Calculated properties

Compound, System, Theory, Remark, O K-edge absorption threshold (taken at a cross-section of 0.25 Mb) [eV], "O K-edge XAS intensity-weighted average energy (IWAE, 528–548 eV) [eV]", 1st peak energy in O K-XANES (of 3 peaks) [eV], Energy position of oxygen K-edge XANES peak 2 of 3 [eV], Energy position of peak 3 of 3 in the O K-edge absorption spectrum [eV]
amorphous InGaZnO4 of low density (5.24 g/cm³), "O atom (neighbours In at 2.11 Å (which has 6 O), In at 2.16 Å (5 O), In at 2.17 Å (6 O), In at 2.37 Å (6 O)), defect-free, quenched sample 8, 1 eV broadening, energy scale calibrated to ZnO's measured peak", LAK with a full core hole on r²SCAN geometries, such values missed their lab check; a learned potential made the glass, 531.51, 538.25, 533.5, 539.3, 545.8